First-principles data

| Crystal | Symmetry | System | Theory | Remark | Result |
|---|---|---|---|---|---|
| Na2YTlBr6 | R3 | - | PBEsol | - | computed widest gap in the density of states around EF 3.678 eV; computed energy separation between the highest filled and lowest empty states 3.678 eV |
| SrCoAsO6 | P312 | (11-20) surface, 7.3 Å film | r2SCAN+rVV10 | - | EA 6.3 eV |
| PtZn3 (100) surface | Pmmn | 4.4 Å film | OFR2 | - | density of states N(E) averaged over approximately EF ± 0.2 eV 0.391 states/eV per atom |
| alpha-Np (001) surface | - | 8.3 Å film | r2SCAN | - | density of states N(E) averaged over approximately EF ± 0.2 eV 2.539 states/eV per atom |
| Ru2IrO6 | - | (0001)-oriented film, about 8 Å thick ({111} on the underlying cubic axes), with Se for the outermost O | rVV10 | - | density of states N(E) averaged over approximately EF ± 0.2 eV 0.511 states/eV per atom; spin polarisation in the vicinity of the Fermi level -70.46 %; max. atomic spin moment ms 1.228 μB |
| IrGaGe2 (110) surface | Cmcm | 10.7 Å film | r2SCAN | - | surface energy 1.2 J m-2 |
| Cu2ZnAl2 (100) surface | Pmmn | 8.1 Å film | TM | - | work function Φ 4.6 eV |
| Pt3Se4Te2 | Cm | - | r2SCAN+D3(BJ) | - | mean layer spacing 5.151 Å |
| NbAu2 | Cmcm | Cu_Au center, 1 in 24 | PET-OMAD-S (machine-learned potential) | - | substitutional energy 0.4 eV |
| VCr | Cmmm | (010) surface, 10.4 Å film | LDA | - | computed Eg 0.0 eV |
| Ag7Cu2 | C2/m | - | PET-OMat-S (machine-learned potential) | - | mean atomic volume 16 A^3/atom |
| Mg3ZnO4 | P-43m | P_O center, 1 in 16 | r2SCAN+D3(BJ) | doubtful: it includes the strain energy of another functional's geometry | substitutional energy 7.3 eV |
| In2Te | C2/m | - | LDA | - | density of states N(E) averaged over approximately EF ± 0.2 eV 0.239 states/eV per atom |
| AuNiBi | F-43m | Ag_Ni center, 1 in 8 | TPSS | doubtful: it includes the strain energy of another functional's geometry | substitutional energy 0.4 eV |
| LaZnAs2 (100) surface | P4/nmm | 6.1 Å film | rev-vdW-DF2 | - | computed Eg 0.0 eV |
| Lu4Hf3O12 | P-1 | - | HSE06 | - | mean atomic volume 13 A^3/atom |